{"compound": "amorphous In-Ga-Zn oxide (In:Ga:Zn = 1:1:2)", "system": "O atom (bonded to 2 Ga and 1 Zn; to 1 In and 2 Ga without the defect; 2.88 Å from the defect) at interstitial H (charge -1; as a hydroxyl; nearest metals In at 2.5 Å, In at 2.6 Å, Zn at 2.6 Å, Zn at 2.8 Å and In at 2.9 Å)", "method": "DFT-r2SCAN", "remark": "such values missed their lab check; a learned potential made the glass; metals trap two of the electrons, and in HSE06 such forms are almost never as stable as charge +1; the sign means little, as η is near 1", "¹⁷O quadrupolar coupling constant C_Q [MHz]": -4.55, "asymmetry parameter η of the electric field gradient tensor": 0.95}
{"compound": "the transition state in the aqueous cleavage of the Si-O bond of Si(CH3)2(OH)-OSi(OH)3 (a cluster model of a low-k organosilicate) by H3PO4", "system": "3 further explicit waters, etchant at 1 mol/L, direct path with no adduct; at this point: Si-O forms, Si-O breaks and 2 H transfers", "method": "B3LYP-D4/C-PCM", "Si-O bond distance (bond to the leaving group) [Å]": 1.910, "imag. freq. (abs. value) [cm^-1]": 515, "interatomic distance r(Si-O) for the developing bond [Å]": 1.945, "entering group–reaction centre–leaving group angle [°]": 173}